## Rh3PtSn in #2
r2SCAN results
atomic volume: 15 A^3/atom

## Ge3BrCl5 in C2/m
r2SCAN+rVV10 results
energy above hull (E_hull): 79 meV atom⁻¹
E_coh: 3.06 eV atom⁻¹
density: 3.21 g/cm³

## VCrC2 in #166
r2SCAN results
d ln μ/d ln V of the magnetic moment μ: 1.44
bulk modulus of elasticity: 282 GPa

## Sr2EuSbO6 in #148
r2SCAN shifted to the HSE06 gap results
long-wavelength refractive index: 1.82
electronic dielectric constant: 3.30
real part of the complex refractive index at 589 nm: 1.84
long-wavelength birefringence: 0.012
birefringence Δn at 589 nm: 0.009
Abbe's number: 46

## MgIn2VO6 in P1
r2SCAN+U results
elastic constant C45: -3.3 GPa
elastic constant C46: -0.2 GPa
elastic constant C56: -9.7 GPa

## LiSeH·H2O in #12
r2SCAN+rVV10 results
average Bader charge of Li: 0.90 e
average Bader charge of O: -1.32 e
average Bader charge of H: 0.36 e
average Bader charge of Se: -0.67 e

## Ag5Br2F3 in #12
r2SCAN results
theoretical band gap: 0.6 eV

## LaHBr2 in P63/mmc
r2SCAN+rVV10 results
bandgap pressure coefficient αP: -69.9 meV/GPa
theoretical hydrostatic deformation potential of the gap (dE_g/dlnV): 1.49 eV
theoretical slope of the minimum direct gap vs. ln(V/V0): 1.49 eV
bulk modulus of elasticity: 21.3 GPa

## Hf3Zr3MnSn2 in P-62m
r2SCAN results
density of states at the Fermi energy including spin-orbit interaction: 0.69 per eV per atom

## Cu4Au3Zn in Immm
r2SCAN results
absorption cross section per particle volume (C_abs/V) for a small sphere immersed in water, 400 to 700 nm: 28 μm²/μm³
absorption cross section per particle volume (C_abs/V) for a small sphere immersed in water, 700 to 1350 nm: 1.5 μm²/μm³

## ScZr2 in C2/m
r2SCAN results
E_f: 0.0 eV atom⁻¹

## Fe14CoIr in #65
r2SCAN results
density of states at the Fermi energy including spin-orbit interaction: 0.59 per eV per atom
cohesive energy with SOC: 4.79 eV atom⁻¹

## SrCa2(PO4)2 in #166
r2SCAN results
E_f: -3.1 eV atom⁻¹

## Sc2Rh2In in Immm
r2SCAN results
interband imaginary permittivity ε″ at 0.5 eV: 71
interband imaginary permittivity ε″ at 0.75 eV: 26
interband imaginary permittivity ε″ at 1 eV: 16
interband imaginary permittivity ε″ at 1.25 eV: 15
interband imaginary permittivity ε″ at 1.5 eV: 13
interband imaginary permittivity ε″ at 2 eV: 17

## MgPd3Zn3 in #166
r2SCAN results
modulus of the palladium nuclear quadrupole coupling e²Qq/h: 146 MHz
frequency of the uppermost Pd NQR line: 43.7 MHz
principal EFG component Vzz at the Zn site: 6.94 ×10²¹ V/m²
ηQ(Zn): 0.21
modulus of the zinc nuclear quadrupole coupling e²Qq/h: 20.5 MHz
frequency of the uppermost Zn NQR line: 6.09 MHz

## CaCu2O4 in #57
GW (G0W0@r2SCAN) results
theoretical direct band gap: 1.99 eV
Z_VBM: 0.65
QP weight at the CBM: 0.66
theoretical band gap in the presence of spin-orbit coupling: 1.93 eV
theoretical SOC-corrected minimum direct gap: 1.99 eV

## AgIn3As2S2 in #115
r2SCAN+rVV10 results
modulus of elasticity in shear: 19.5 GPa
elastic modulus (E): 52.7 GPa
Poisson coefficient: 0.36
density: 5.29 g/cm³
bulk modulus of elasticity: 60.7 GPa
AU: 0.72

## LaCr2C2 in #70
r2SCAN results
reflectivity (450 nm): 41 %
reflectivity (550 nm): 46 %
reflectivity (633 nm): 49 %
reflectivity (650 nm): 49 %

## Sc2Zr in R32
r2SCAN results
colour parameter L*: 79
a* value: 3
b*: -2
C*ab: 4

## V2MnFeIr2Al2 in #115
r2SCAN results
K0: 228 GPa

## Ni2Ga3 in #164
r2SCAN results
remark: metallic, and in good metals electrons carry most of the heat
electronic thermal conductivity κe at room temperature estimated using the Wiedemann-Franz law: 110 W/(m K)
B/G: 1.87
longitudinal wave speed cL: 5.56 km/s
shear-wave speed cs: 3.10 km/s
Debye-averaged speed of sound: 3.45 km/s
Debye temperature θD: 431 K
minimum lattice thermal conductivity: 1.1 W/(m K)

## barium metavanadate (BaV2O6) in #162
r2SCAN results
theoretical band gap: 1.8 eV

## V6IrSb in #200
r2SCAN results
atomic volume: 14 A^3/atom

## Sc3Pt2Ga3 in #189
r2SCAN results
density of states at the Fermi energy including spin-orbit interaction: 0.50 per eV per atom